Simulation summary

compound & system & functional & remark & Ni 2p3/2 CLS relative to the substrate component [eV] & initial-state term of ΔE_B(Ni 2p3/2) relative to the substrate line [eV] & screening component of the substrate-referenced nickel 2p3/2 binding-energy shift [eV] \\
\hline
bare (010) surface of NiSi (space group Pnma, b < a and b < c) & surface Ni atom (bonded to H and 4 Si, and to Si of the adsorbate; 0.2 Å above the adsorbate-free surface's top heavy atom) beside intact adsorbed SiH2(NEt2)2, adsorbate coverage of 0.44 per nm² & r2SCAN ΔSCF on r2SCAN+rVV10 geometries & its lab check passed, but had no case like this; the thin slab distorts; the surface is metastable, as it has a lower form & 0.01 & -0.10 & 0.11 \\